Compound & Space group & System & Method & Remark & Result \\
\hline
LiBi intermetallic & P4/mmm, No. 123 & (110) facet, slab thickness = 16.5 Å & PET-MAD-S 1.6 (machine-learned potential) & - & E$_{surf}$ 0.36 J/m^2 \\
VWPt6 & P-6m2, No. 187 & Ni_Pt (site 2 of 2), 1 in 18 & r2SCAN meta-GGA & - & lattice parameter a 5.470 angstrom; unit-cell parameter c 4.570 angstrom; average nearest-neighbor distance at the 12-coordinate dopant site 2.719 angstrom; volumetric strain based on volume per atom -1.211 % \\
Pb3CdS2Te2 & Pm & Ga substituting for Cd, 1 in 4 & HSE06 hybrid DFT & - & calculated highest occupied to lowest unoccupied eigenvalue gap 0.000 eV \\
HfSn$_{2}$GeO$_{8}$ & Cmmm, No. 65 & - & LAK & - & hole effective mass m$_{h}$* harmonically averaged over directions 1.696 m_0 \\
In4Al3P4As3 & P1 & neutral As vacancy (next to 3 Al and 1 In), 28-atom cell & r²SCAN+D3(BJ) & doubtful & calculated highest occupied to lowest unoccupied eigenvalue gap 0.033 eV \\
CsNa$_{2}$Bi intermetallic & Pmmn, No. 59 & neutral cesium vacancy, 32-atom host supercell & DFT (PBEsol) & - & density of states within about 0.4 eV of the Fermi energy 0.720 states/eV per atom \\
Hf$_{2}$ZrCoCu$_{2}$Al$_{3}$ & Amm2, No. 38 & (110) facet, slab thickness = 7.5 Å & SOGGA & doubtful: it includes the strain energy of another functional's geometry & E$_{surf}$ 2.56 J/m^2 \\
ZnGa$_{6}$SnN$_{8}$ (zinc gallium tin nitride) & Pm, No. 6 & neutral zinc antisite on the gallium site (site 5 of 6), 32 atoms per supercell, pure elements as reference & r2SCAN meta-GGA & - & formation enthalpy 2.16 eV \\
ZrSnPt2S8 & P-3m1 & neutral S vacancy (site 4 of 4), 36-atom cell, from the pure elements & r²SCAN+rVV10 & doubtful: it includes the strain energy of another functional's geometry & formation enthalpy 2.28 eV \\
CaBiO$_{2}$I & Cmcm, No. 63 & nitrogen substituting for oxygen, site fraction 1/12 & r2SCAN meta-GGA & - & total spin moment m$_{s}$ of the cell 1 Bohr magnetons; largest on-site spin moment 0.684 Bohr magnetons \\
LaScZn$_{4}$ intermetallic & F-43m, No. 216 & yttrium substituting for scandium, site fraction 1/4 & DFT (PBEsol) & - & density of states within about 0.4 eV of the Fermi energy 0.685 states/eV per atom \\
SrYAgSe$_{3}$ (strontium yttrium silver selenide) & P2$_{1}$/m, No. 11 & - & HSE06 hybrid DFT & - & electron band mass 0.41 m_0 \\
AuCu3 & I4/mmm & neutral Au vacancy, 32-atom cell, Cu-rich & BEEF-vdW & doubtful: it includes the strain energy of another functional's geometry & formation enthalpy 0.87 eV \\
Ta$_{2}$W$_{2}$Ru intermetallic & I4/mmm, No. 139 & neutral ruthenium vacancy, 25 atoms per supercell, pure elements as reference & rMS-RPBEl & doubtful: it includes the strain energy of another functional's geometry & formation enthalpy 2.40 eV \\
Pt$_{3}$SeS$_{5}$ & Cm, No. 8 & - & DFT-LDA & - & hole effective mass m$_{h}$* harmonically averaged over directions 0.517 m_0 \\
MgZrZn$_{2}$ intermetallic & - & film with its surfaces parallel to the (110) planes, t ≈ 12 Å, outermost Mg atoms replaced with Li & DFT-LDA & - & density of states within about 0.2 eV of the Fermi energy 0.636 states/eV per atom \\
TiCo$_{2}$Al$_{2}$ intermetallic & I4mm, No. 107 & (100) facet, slab thickness = 11.2 Å & HSE06 hybrid DFT & - & calculated band gap 0.00 eV \\
ordered Hf$_{0.375}$Ti$_{0.625}$Si & Pm, No. 6 & - & BEEF-vdW & - & density of states within about 0.4 eV of the Fermi energy 0.384 states/eV per atom \\
Y$_{2}$CuAl$_{7}$ intermetallic & P4mm, No. 99 & neutral aluminum antisite on the yttrium site (next to 16 Al), 30 atoms per supercell, pure elements as reference & vdW-DF-cx & doubtful: it includes the strain energy of another functional's geometry & formation enthalpy 2.94 eV \\
Cu$_{2}$CoCrO$_{4}$ (copper cobalt chromium oxide) & C2/m, No. 12 & - & TPSSh & - & calculated largest energy gap near the Fermi level 2.029 eV; calculated highest occupied to lowest unoccupied eigenvalue gap 2.029 eV; largest on-site spin moment 2.756 Bohr magnetons \\
Ca$_{2}$FeN$_{2}$ (calcium iron nitride) & C2/m, No. 12 & (001) facet, slab thickness = 11.2 Å & HSE06 hybrid DFT & not the ground state; doubtful & calculated band gap 1.12 eV \\
Y$_{4}$InSe$_{3}$ (yttrium indium selenide) & I4/mmm, No. 139 & neutral indium vacancy, 32-atom host supercell & r²SCAN+D3(BJ) & - & density of states within about 0.4 eV of the Fermi energy 0.368 states/eV per atom \\
monoclinic Ir2I5Br & Cm, No. 8 & - & rVV10 & - & ΔE$_{f}$ -0.51 eV/atom \\
ordered Cd$_{0.5}$Zn$_{0.5}$Te & R3m, No. 160 & neutral tellurium self-interstitial, in-plane biaxial strain of -3%, (0001) orientation (pseudocubic {111}), 28-atom simulation cell & DFT-LDA & - & calculated largest energy gap near the Fermi level 0.621 eV; calculated highest occupied to lowest unoccupied eigenvalue gap 0.621 eV \\
LaCuGa intermetallic & P31m, No. 157 & palladium substituting for copper (next to 3 Ga and 6 La), site fraction 1/18 & DFT (PBEsol) & - & energy of substitution -1.32 eV \\
HfPt$_{3}$Se$_{6}$Te$_{2}$ & P3m1, No. 156 & - & rev-vdW-DF2 & - & density of states within about 0.4 eV of the Fermi energy 0.284 states/eV per atom \\
WNi$_{2}$ intermetallic & P6/mmm, No. 191 & (10-10) facet, slab thickness = 7.0 Å & HISS & - & density of states within about 0.2 eV of the Fermi energy 0.653 states/eV per atom \\
Ge6SSe4Te & P1 & neutral Se-on-Ge antisite (site 6 of 6), 24-atom cell & SCAN0 & doubtful & calculated largest energy gap near the Fermi level 0.450 eV; calculated highest occupied to lowest unoccupied eigenvalue gap 0.450 eV \\
ordered Ba$_{0.5}$Ca$_{0.5}$N$_{2}$ & C2, No. 5 & neutral calcium self-interstitial, 24-atom host supercell & DFT (PBEsol) & - & density of states within about 0.4 eV of the Fermi energy 0.511 states/eV per atom \\
Ti$_{3}$TaS$_{2}$Te$_{5}$Se & Pm, No. 6 & - & r²SCAN+D3(BJ) & - & crystal density 6.122 g/cc; average distance from each atom to its closest neighbor 2.569 angstrom; lattice parameter a 8.936 angstrom; b lattice parameter 3.599 angstrom; unit-cell parameter c 9.334 angstrom; interaxial angle β in the conventional cell 92.89 degrees \\
Hf$_{4}$GeC$_{2}$P & P-6m2, No. 187 & (11-20) facet, slab thickness = 6.6 Å & PET-OMat-S (machine-learned potential) & - & E$_{surf}$ 2.12 J/m^2 \\
RbKFe$_{2}$Se$_{4}$ (rubidium potassium iron selenide) & C2, No. 5 & - & r²SCAN+rVV10 & - & calculated largest energy gap near the Fermi level 1.069 eV; calculated highest occupied to lowest unoccupied eigenvalue gap 1.069 eV \\